{"compound": "melt-quenched amorphous La₁₈.₉Hf₁₅.₁Pb₃.₈O₆₂.₃", "method": "r²SCAN+rVV10", "remark": "a learned potential made the glass", "harmonic heat capacity at 100 K [J/g·K]": 0.143, "harmonic heat capacity at 150 K [J/g·K]": 0.200, "harmonic heat capacity at 200 K [J/g·K]": 0.241, "harmonic heat capacity at 250 K [J/g·K]": 0.269, "harmonic heat capacity at 300 K [J/g·K]": 0.288, "harmonic heat capacity at 400 K [J/g·K]": 0.312}